First-principles data

Task: estimate the PET-OMAD-S+D3(BJ) (machine-learned potential) result for Cd2Zn2S3Te (space group R3m).
Answer: atomic volume 23.1 Å3/atom

Q: What does PBEsol give for Rb2Li2ThO4 (space group C2/m)?
A: The atomic volume is 16.9 Å3/atom.